First-principles data

With r2SCAN meta-GGA, we obtain for Au8 Ca3 in Im-3m a lattice parameter a of 9.949 Å, a theoretical density of 11.44 g cm⁻³ and a ⟨dNN⟩ of 2.848 Å. With r2SCAN meta-GGA, we obtain for ordered Hf0.5Ti0.5O2 in P-4m2 (under 12 GPa) a lattice parameter a of 3.431 Å, a c lattice constant of 5.013 Å, a theoretical density of 8.172 g cm⁻³, a ⟨dNN⟩ of 1.968 Å, a minimum first-shell coordination distance d_min of Hf of 1.991 Å and a longest Hf–X distance (X = first-shell neighbor) of 1.991 Å. As measured, Hf0.5Ti0.5O2 (Pbcn) at ambient pressure has a density of 7.21 g/cm³.